{"compound": "MgO", "space_group": "Fm-3m", "system": "Ga on Mg's site, charge +1, atom: Mg with 6 O at 2.08 to 2.20 Å, 4.2 Å from the defect", "method": "HSE06 ΔSCF on r2SCAN geometries", "remark": "such values missed their lab check, which had only other elements; the frozen core may make Mg's shifts 10 to 20% too large", "ΔBE(Mg 2p) vs. defect-free bulk [eV]": 0.44}
{"compound": "isolated neutral P–Zr diatomic system", "system": "positive sign corresponds to δ+ on Zr, lowest electronic state obtained", "method": "scalar-relativistic r2SCAN", "dipole moment with the atoms 0.5 Å apart [D]": 3.89, "dipole moment with the atoms 0.6 Å apart [D]": 4.65, "dipole moment with the atoms 0.7 Å apart [D]": 4.14, "dipole moment with the atoms 0.8 Å apart [D]": 3.03, "dipole moment with the atoms 0.9 Å apart [D]": 2.33, "dipole moment with the atoms 1 Å apart [D]": 1.13}
{"compound": "methylated amorphous SiO2 (a model of SiOCH), with 2.8 Si-CH3 and 1.4 OH per nm²", "system": "HfI4 adsorbed, 1.45 nm² cell", "method": "transition-state theory on rev-vdW-DF2//r2SCAN+rVV10", "remark": "not checked against measurements; one patch of a glass that a learned potential made; the slab may have a lower form", "Arrhenius Ea for molecular desorption at 250 °C [eV]": 0.64, "lg(k_des/s⁻¹), molecular desorption, T = 150 °C": 10.2, "lg(k_des/s⁻¹), molecular desorption, T = 250 °C": 11.7, "lg(k_des/s⁻¹), molecular desorption, T = 350 °C": 12.7}
{"compound": "the reaction Mo((CH3)3CN)N* → Mo((CH3)3CN)* + N* on Mo/N-terminated β-Mo2N(001)", "method": "RPBE//rev-vdW-DF2", "remark": "the program warned about an electronic state", "activation energy (Ea) relative to the adsorbed reactant state [eV]": 1.16}
{"compound": "the gas-phase dissociation Sc(NH2) → Sc + NH2", "method": "CCSD(T)//ωB97X-D3(BJ)", "remark": "not checked against measurements; spin-contaminated", "BDE at 0 K [eV]": 3.79}
{"compound": "ZnO", "system": "Mg_Zn, neutral charge state", "method": "hybrid DFT (HSE06)", "Mg-O bond length (3 nearest O atoms) [Å]": 1.96, "radial force constant kr between Mg and each of its 3 nearest O neighbours [eV/Å²]": 6.4, "d(Mg–O) for the 4th nearest O atom [Å]": 1.98, "spring constant along the line from magnesium to the 4th closest oxygen atom [eV/Å²]": 5.9}
{"compound": "corundum-type Ga₂O₃", "system": "As_O, atoms exchanged with reservoirs of the pure elements", "method": "hybrid DFT (HSE06)", "remark": "not checked against measurements", "formation energy in the -1 charge state with the Fermi level at the valence band maximum [eV]": 11.77}
{"compound": "polar orthorhombic (Pca21) ZrO2 with Y on 12.5% of the cation sites and compensating vacancies on 3.12% of the O sites", "system": "(001) film at +2% biaxial strain, one quasi-random Zr28Y4O62 cell", "method": "DFT (PBEsol)", "remark": "not checked against measurements; a more distorted form of the stress-free polar phase is lower", "average clamped static dielectric constant": 28.2, "ε⊥ (static, normal to the film plane, fixed strain)": 30.8, "average ion-clamped dielectric constant ε∞": 5.28, "clamped static relative permittivity along a (long axis)": 23.6, "static dielectric constant along b at fixed strain": 30.3, "low-frequency dielectric constant along [001], the polar axis, at constant strain": 30.8}
{"compound": "CH4 adsorbed on Hf/N-terminated HfN(100)", "method": "detailed balance with unit sticking on rev-vdW-DF2", "remark": "this method missed its lab check on binding energies; the program warned about an electronic state", "desorption rate constant at 200 °C, log10(k/s⁻¹)": 11.9, "desorption rate constant at 300 °C, log10(k/s⁻¹)": 12.1, "desorption rate constant at 400 °C, log10(k/s⁻¹)": 12.2}
{"compound": "isolated neutral Mo–Hg diatomic system", "system": "energetically lowest electronic state obtained", "method": "scalar-relativistic r2SCAN", "E_HOMO at R = 1.5 Å [eV]": -3.93, "E_HOMO at R = 1.6 Å [eV]": -3.52, "E_HOMO at R = 1.8 Å [eV]": -3.45, "E_HOMO at R = 2 Å [eV]": -3.78, "E_HOMO at R = 2.2 Å [eV]": -4.01, "E_HOMO at R = 2.4 Å [eV]": -4.17}
{"compound": "gas-phase reaction Ru(EtCp)(dmpd) + HF → Ru(EtCp)F + Hdmpd", "system": "dmpd: 2,4-dimethylpentadienyl", "method": "PBE0-D3(BJ)", "remark": "not checked against measurements; the saddle lies below the separated products; the barrier from the reactants' complex may be much higher", "enthalpy of activation at 298 K (one step, relative to separated reactants) [kJ mol⁻¹]": 66.1, "entropy change from separated reactants to the transition state of one step (298 K, 1 bar) [J/(mol K)]": -143}
{"compound": "ordered Hf₀.₅Zr₀.₅O₂", "space_group": "Pc", "system": "V_O-Al_Hf complex, alloy with ordered site occupancies, energetically preferred defect structure taken separately for each charge", "method": "DFT (r2SCAN)", "remark": "not checked against measurements", "relaxation volume (charge state -1, electron reservoir at the VBM) [Å3]": -5.9, "trace of the relaxation volume tensor for q = -1, EF at the CBM [Å3]": -8.0, "strain derivative of the defect formation energy, dE_f/dε, for biaxial tension in the (001) plane, q = -1, EF at the VBM [meV/%]": 70, "formation energy change per unit tensile strain under [100] uniaxial stress, q = -1, EF at the valence band maximum [meV/%]": 24}
{"compound": "fluorinated bixbyite In2O3(111), with 3.4 F per nm²", "system": "reaction In* + 3 F* + H(Me2amd)(g) → In vacancy + InF2(Me2amd)(g) + HF(g) (Me2amd = N,N'-dimethylacetamidinate) at a top In atom (originally bonded to 3 O and 3 F), 1.78 nm² cell", "method": "ωB97M-V//r2SCAN+rVV10", "remark": "r2SCAN+rVV10 missed its lab check on which materials etch", "overall reaction energy, normalized per atom removed [eV]": 5.91}
{"compound": "reaction ScCl* → Sc* + Cl* on Al/Sc-terminated Al3Sc(111) precovered with 12.1 N per nm²", "system": "in-plane cell area 1.16 nm²", "method": "harmonic transition-state theory on r2SCAN+rVV10//rev-vdW-DF2", "remark": "the same calculation in rev-vdW-DF2 missed its lab check on clean surfaces' barriers; the surface itself rearranges; the layer has a lower arrangement that the search missed; the barrier may be too high, as the path starts above the reactants' lowest state; the layer rearranges into a higher form than its reference, and a lower one may exist; may include a further rebuilding of the surface", "log10 of the rate constant of the forward reaction in s⁻¹ at 200 °C": -2.0, "log10 of the rate constant of the forward reaction in s⁻¹ at 300 °C": 0.6, "log10 of the rate constant of the forward reaction in s⁻¹ at 400 °C": 2.4}
{"compound": "interstitial H in amorphous In-Ga-Zn oxide (In:Ga:Zn = 1:1:2)", "system": "162-atom sample no. 8, Fermi level at the conduction band minimum, against ½H2", "method": "HISS", "remark": "a learned potential made the glass; not checked against measurements; includes a lasting rearrangement of the glass", "minimum formation energy across sites in the -1 charge state (O–H configuration with two electrons trapped nearby) [eV]": -0.35}
{"compound": "CH₃C(O)CHCHC(CC)CC + O → CH₂C(O)CHCHC(CC)CC + OH reaction with all species adsorbed on Ru(101̄1)", "method": "RPBE//rev-vdW-DF2", "remark": "the barrier may be too low, as DFT didn't follow the whole path; the barrier may be far too high, as the path may not begin at the reactant's lowest pose", "ETS − EIS, with the reactants adsorbed separately as the initial state [eV]": 1.44}
{"compound": "amorphous In-Ga-Zn oxide (In:Ga:Zn = 3:1:2)", "system": "O atom (neighbours Zn at 1.91 Å (which has 4 O), In at 2.03 Å (4 O), In at 2.12 Å (5 O)), defect-free, quenched sample 3, 1 eV broadening, energy scale calibrated to ZnO's measured peak", "method": "r2SCAN with a full core hole", "remark": "not checked against measurements; a learned potential made the glass", "O K-edge XANES peak height (absolute cross section, peak 1 of 2) [Mb]": 0.95, "maximum cross-section σ_max of O K-edge absorption peak 2 of 2 [Mb]": 0.81}
{"compound": "F in place of one Al atom 5.5 Å below the Al-terminated γ-TiAl(110) surface", "system": "indices of the four-atom cell, F relaxes off the site", "method": "rev-vdW-DF2", "remark": "this method missed its lab check on pure metals", "incorporation energy of F in place of Al (F supplied by gaseous HF minus ½ H₂, displaced atom going to crystalline Al) [eV]": 1.57}
{"compound": "gas-phase reaction ScCl2(OSiMe3) → ScCl2 + OSiMe3", "method": "CCSD(T)//PBE0-D3(BJ)", "remark": "not checked against measurements", "bond dissociation energy at 298 K (as an enthalpy) [kJ mol⁻¹]": 578.6}
{"compound": "bare NiAl(110)", "system": "C atom (bonded to 3 F and C) of intact adsorbed CF3COOH, coverage 1.08 per nm²", "method": "r2SCAN ΔSCF on r2SCAN+rVV10 geometries", "remark": "not checked against measurements", "C 1s XPS chemical shift vs. C bonded to 3 F and C in CF₃COOH vapor with the adsorbate-free substrate's work function added [eV]": -2.87, "C 1s BE shift due to initial-state effects (reference: C attached to 3 F and one other C in an isolated CF₃COOH molecule, after addition of the work function of the surface without adsorbate) [eV]": -0.47, "final-state contribution to the C 1s core-level shift relative to C bonded to 3 F and C in gas-phase CF₃COOH after adding the work function of the adsorbate-free surface [eV]": -2.40}
{"compound": "clean TiO₂ anatase (101)", "system": "ordered monolayer of the thiol C4H10S (R-SH → RS* + H*, R = butyl, H* on a surface anion)", "method": "BEEF-vdW on rev-vdW-DF2 geometries", "remark": "this kind of calculation missed its lab check; at one density or more, protons moved, so the layer isn't quite the equation's product", "SAM packing density with the lowest energy per adsorbate (2.58 vs 3.45 vs 5.17) [molecules/nm²]": 2.58}
{"compound": "Ge-O bond cleavage in GeH₃-OH by HCl in aqueous solution", "system": "3 additional explicit water molecules, 1 M preassociated etchant, direct pathway without an adduct, not the lowest pathway found", "method": "PBE0-D3(BJ)/SMD//B3LYP-D4", "remark": "this method missed its lab check", "Gibbs free energy barrier at 25 °C (largest rise from the reactants or any preceding minimum) [kJ mol⁻¹]": 40.4}
{"compound": "hydroxylated m-HfO₂(1̄11) with 2.3 terminal and 2.3 bridging OH groups per nm²", "system": "band of the O-H stretch of OH bonded to Hf (one mode per cell) at the reacting site after the step Mo(CO)6 → Mo(CO)5* + CO, in-plane cell area of 1.3 nm²", "method": "r2SCAN+rVV10", "remark": "not checked against measurements; the product may have lower forms", "infrared band strength per cell for out-of-plane polarisation [km/mol]": 8.2}
{"compound": "H-transfer step from adsorbed HCOOH to the Rh(111) surface, HCOOH* → HCOO* + H*", "method": "harmonic transition-state theory on rev-vdW-DF2", "remark": "this method missed its lab check on barriers", "log10 of the rate constant of the forward reaction in s⁻¹ at 200 °C": 10.5, "log10 of the rate constant of the forward reaction in s⁻¹ at 300 °C": 11.0, "log10 of the rate constant of the forward reaction in s⁻¹ at 400 °C": 11.3, "300 °C reverse rate constant per site at unit coverages, log10(k/s⁻¹)": 5.4, "log10 of the reactive sticking probability at 300 °C": -0.1}